DFT results

Na₂LiInBr₂Cl₄ in #1 (+0.8% uniaxial strain along [100]) was studied in DFT (LDA), where its ΔE vs. the undeformed cell equals 0.159 meV atom⁻¹ and its uniaxial stress (+ tensile, − compressive) equals 0.259 GPa. TbRu₂B₂ in #139 was studied in PBEsol+DMFT, where its maximum long-time d-shell magnetic moment in the paramagnetic phase equals 0.124 μ_B, its largest instantaneous d-electron local moment equals 1.494 μ_B and its mass enhancement factor equals 1.103. Within DFT-PBEsol, CaZrHf₂O₇ in #5 (+2% biaxial strain in the (001) plane) (remark: without LO-TO splitting) is found to have a top zone-centre optical mode of 815 1/cm. Ca2Mg2AsS2Cl in Imm2 was studied in DFT-HSE06, where its calculated E_g (direct) equals 2.820 eV and its directional harmonic mean hole mass ⟨1/m_h*⟩⁻¹ equals 0.580 m_0. BaMgSe₂ in #194 was studied in MACE-MPA-0 (machine-learned potential), where its lowest optical phonon frequency at Γ (imaginary shown as negative) equals 43.84 1/cm. Within DFT-PBEsol, Cs₆OTe₂ in #164 is found to have a calculated E_g (direct) of 1.863 eV. BaCaSr4In2O2 in I4/mmm (+3.38% shear strain between [001] and [100]) was studied in vdW-DF3-opt1, where its DOS within ~0.2 eV of E_F equals 0.798 states/eV per atom, its ΔE vs. the undeformed cell equals 3.275 meV atom⁻¹ and its σ_shear equals 1.139 GPa. Hg₃SeTe₂ in #186 was studied in WC, where its calculated E_gap equals 0.00 eV. Within SevenNet-l3i5 (machine-learned potential), MnSnAl in #131 (on the lattice of MnGaAl) (remark: without LO-TO splitting) is found to have a top zone-centre optical mode of 392 1/cm. Ti₂NiAu in #99 was studied in PET-OMat-S (machine-learned potential), where its atomic volume equals 15.3 Å3/atom. PtSiS₃ in #12 was studied in r²SCAN+rVV10, where its formation energy per atom equals -0.69 eV atom⁻¹. Within DFT-PBEsol, La2Si2Te in R-3m (on the lattice of La2Ge2Te) is found to have a DOS within ~0.2 eV of E_F of 0.407 states/eV per atom, an unscreened plasma energy averaged over polarisation directions of 3.716 eV, a Drude ħω_p (ab-plane component) of 4.445 eV, a c-axis Drude plasma frequency of 1.386 eV, an orientationally averaged ρλ figure of merit of 21.03 10⁻¹⁶ Ω m² and an ab-plane ρ × λ of 15.01 10⁻¹⁶ Ω m². Within PBEsol+DMFT, delafossite copper(I) aluminate in #166 (+0.8% uniaxial strain along [11-20]) is found to have a maximum long-time d-shell magnetic moment in the paramagnetic phase of 0.006 μ_B and a largest instantaneous d-electron local moment of 0.365 μ_B. SrPtGe₃ in #107 was studied in DFT-PBEsol, where its atomic volume equals 20.2 Å3/atom. Within DFT-r2SCAN, cubic spinel Zn2GeO4 in Fd-3m is found to have a formation energy per atom of -1.71 eV atom⁻¹. Sn₂GeSi₅ in #156 (+0.8% biaxial strain in the (0001) plane) was studied in PET-OMat-S (machine-learned potential), where its ΔE vs. the undeformed cell equals 1.412 meV atom⁻¹ and its mean in-plane stress (negative in compression) equals 1.147 GPa.